{"compound": "gaseous SnBrI2⁻", "system": "singlet, anion of: bromodiiodotin", "method": "ωB97X-D3(BJ)", "zero-point energy [eV]": 0.046}
{"compound": "tungsten cluster (5 atoms) on α-phase Al₂O₃(0001) (fluorinated, 15.3 μ-F per nm²)", "system": "most favorable adsorption geometry found, cluster unreacted with the surface", "method": "PBEsol", "remark": "the same calculation in r2SCAN+rVV10 missed its lab check; rests on an intact structure that is metastable against reacting with the surface", "binding energy per atom against isolated adatoms (positive if bound) [eV]": 4.88, "energy to detach one atom as an isolated adatom [eV]": 7.01, "energy per atom relative to the bulk metal [eV]": 4.26, "binding energy per atom against free atoms (positive if bound) [eV]": 4.89, "energy to split into adsorbed clusters of 3 and 2 atoms [eV]": 7.76}
{"compound": "gas-phase dissociation Zr(CF3)(OMe)3 → Zr(OMe)3 + CF3", "method": "ωB97M-V//ωB97X-D3(BJ)", "remark": "not checked against measurements", "bond dissociation energy at 0 K [eV]": 3.33}
{"compound": "interstitial O in amorphous InGaZnO4 of low density (5.53 g/cm³)", "system": "at a site where it rests at charge 0 as a peroxide ion, with O bonded to Zn at 2.09 Å, In at 2.12 Å, and O bonded to Zn at 2.14 Å, In at 2.15 Å, Fermi level at the conduction band minimum, against ½O2", "method": "HSE06 (relaxed in HSE06)", "remark": "a learned potential made the glass; not checked against measurements, and a related check on crystals missed; one site in one model", "formation energy (charge 0) [eV]": 0.90, "formation energy (charge -2) [eV]": -2.02}
{"compound": "alpha-HfSb₂", "system": "at the r2SCAN equilibrium geometry, lattice constants ordered c < a < b", "method": "r²SCAN+SOC", "product ρλ of resistivity and mean free path (constant mean free path, along a) [×10⁻¹⁶ Ω m²]": 167, "product ρλ of resistivity and mean free path (constant mean free path, along b) [×10⁻¹⁶ Ω m²]": 67.0, "product ρλ of resistivity and mean free path (constant mean free path, along c) [×10⁻¹⁶ Ω m²]": 77.3, "product ρλ of resistivity and mean free path (constant mean free path, from the conductivity's mean over directions) [×10⁻¹⁶ Ω m²]": 88.6}
{"compound": "a-SiO₂ with 4.1 surface OH sites per nm²", "system": "band of the Si-O stretch of OH bonded to Si (mixed with the bend of OH bonded to Si; the higher in wavenumber of 2 such; one mode per cell) at the reacting site before the step O-SiHCl2* + H2O → O-SiHCl(OH)* + HCl (earlier: SiHCl3 binds at O-H and loses Cl as HCl), A_cell = 1.5 nm²", "method": "rev-vdW-DF2", "remark": "not checked against measurements; one small patch, and a learned potential made the glass", "infrared intensity (per cell, field normal to the surface) [km/mol]": 110}
{"compound": "amorphous indium zinc oxide (1:1 In:Zn) with one O replaced by N", "system": "O site, defect-free cell: d(O–Zn) = 1.95, 2.08 Å, d(O–In) = 2.07, 2.14 Å", "method": "HISS", "remark": "a learned potential made the glass; not checked against measurements, and a related check on crystals missed; one site in one model", "reaction energy of filling the O vacancy (negative if favourable) (from ½N2, charge 0 when empty and -1 when filled, Fermi level at the conduction band minimum) [eV]": 0.09, "reaction energy of filling the O vacancy (negative if favourable) (from ½N2, charge +2 when empty and -1 when filled, Fermi level at the conduction band minimum) [eV]": -0.78}
{"compound": "β-Si₃N₄", "space_group": "P6₃/m", "system": "Si–Hf complex (Si_{N}–Hf_{Si}), charge +3, Cs symmetry, local vibrational mode: the 2nd highest of 3 found about its light atoms, mostly of atoms other than the defect's Si, in a phonon gap", "method": "PBEsol at r²SCAN's lattice", "remark": "its lab check passed, but had no case like this; further local modes may be missing; may lie within the host's longitudinal optical band", "harmonic wavenumber [cm-1]": 758}
{"compound": "the gas-phase dissociative ionization e⁻ + GaBr3 → GaBr2 + Br⁺ + 2 e⁻", "method": "CCSD(T)//ωB97X-D3(BJ)", "remark": "not checked against measurements", "thermochemical threshold energy at 0 K [eV]": 15.19}
{"compound": "gas-phase electron-impact dissociative ionization e + CH₃CF=CH₂ → H⁺ + CH₂CFCH₂ + 2e", "system": "parent molecule: 2-fluoropropene", "method": "B2GP-PLYP-D3(BJ)//ωB97X-D3(BJ)", "remark": "this method's mean absolute error is over its lab check's limit", "thermochemical threshold energy at 0 K [eV]": 17.31}
{"compound": "the reaction CH4* → CH3* + H* on Si-terminated IrSi(011) (axes b < a < c)", "method": "rev-vdW-DF2", "remark": "this method missed its lab check", "activation barrier from the adsorbed reactant [eV]": 1.06, "energy of the transition state relative to the gas-phase reactant [eV]": 0.91}
{"compound": "Cu", "space_group": "Fm-3m", "system": "Zn-N pair (Zn on Cu's site and interstitial N), 108-site supercell, 4.02 Å apart, sharing 1 host neighbour, N beside 6 Cu", "method": "r²SCAN", "remark": "not checked against measurements", "binding energy (positive if they attract) [eV]": 0.006}
{"compound": "amorphous multicomponent oxide with In, Ga and Zn cations in a mole ratio of 3:1:2", "system": "O atom (of a hydroxyl; neighbours Ga at 1.92 Å (which has 5 O), Zn at 2.07 Å (4 O), In at 2.52 Å (5 O); H at 0.992 Å; 0.99 Å from the defect) at interstitial H (charge +1; as a hydroxyl; nearest metals Zn at 2.3 Å, Ga at 2.4 Å, Zn at 2.7 Å, In at 2.8 Å and Ga at 2.9 Å), broadening of 1 eV, energy axis shifted so the ZnO peak matches experiment", "method": "r²SCAN with a full core hole", "remark": "not checked against measurements; a learned potential made the glass", "peak cross-section of the O K-edge absorption (the only peak) [Mb]": 1.30}
{"compound": "c-BAs", "system": "Al interstitial (Alᵢ), q = +1, no scattering by free electrons or holes", "method": "HSE06 (partly with r²SCAN force constants) + T-matrix and Boltzmann transport", "remark": "the same calculation in r2SCAN missed its lab check on dopants that give free carriers; rough, as its electronic state depends on the k-points; the force constants are rough", "lattice thermal conductivity at 300 K (1e17 defects/cm³) [W/(m K)]": 1560, "lattice thermal conductivity at 300 K (1e18 defects/cm³) [W/(m K)]": 1170, "lattice thermal conductivity at 300 K (1e19 defects/cm³) [W/(m K)]": 436, "lattice thermal conductivity at 300 K (1e20 defects/cm³) [W/(m K)]": 134, "lattice thermal conductivity at 300 K (1e21 defects/cm³) [W/(m K)]": 58.4}
{"compound": "otherwise hydrogen-terminated Ge(001) 2x1 surface", "system": "reaction NH3(g) → NH2* + H* (dissociative adsorption) at the two atoms of one dimer (bare Ge and bare Ge), lateral cell area of 2.56 nm²", "method": "r²SCAN+rVV10", "remark": "this method missed its lab check on barriers", "activation barrier (from the adsorbed state) [eV]": 1.20, "transition-state energy (relative to the separated reactants) [eV]": 0.07, "reverse barrier [eV]": 1.22}
{"compound": "gas-phase dissociative ionization e⁻ + GaMe2(CH2SiMe3) → GaMe2 + CH2SiMe3⁺ (rearranged) + 2 e⁻", "method": "PBE0-D3(BJ)//ωB97X-D3(BJ)", "remark": "not checked against measurements", "thermochemical threshold energy at 0 K [eV]": 9.59}